Simulation summary

According to r2SCAN ΔSCF on r2SCAN+rVV10 geometries, a surface Ru atom (bonded to O and 9 Ru, and to Cl of the adsorbate; 1.1 Å below the adsorbate-free surface's top heavy atom; one of 4 alike) beside reacted PCl3 (split into ClP (on O and Ru) and 2 × Cl (on Ru)) on (2×2)-O/Ru(0001) (0.25 ML, hcp hollow) (coverage 0.99 per nm²) (remark: its lab check passed, but had no case like this; other products may be lower) has a core-level Ru 3d5/2 binding energy (from the Fermi level, calibrated to one measured line) of 280.12 eV, a core-level Ru 3d5/2 binding-energy shift (relative to the substrate's own line) of 0.13 eV, an initial-state part of the Ru 3d5/2 shift (relative to the substrate's own line) of 0.20 eV and a final-state (screening) part of the Ru 3d5/2 shift (relative to the substrate's own line) of -0.07 eV. At the r2SCAN ΔSCF on r2SCAN+rVV10 geometries level, a surface Ru atom (bonded to 6 Al and 4 Ru, and to 2 C of the adsorbate; 0.1 Å above the adsorbate-free surface's top heavy atom; one of 2 alike) beside intact adsorbed HfCp(NMe2)3 on bare (110) face of RuAl (coverage 1.00 per nm²) (remark: its lab check passed, but had no case like this; partly dissociated, with a bond stretched by over 18%; its calibration, in a metal, may not carry over; at best metastable, as a reacted form is lower) shows a core-level Ru 3d5/2 binding energy (from the Fermi level, calibrated to one measured line) of 278.91 eV.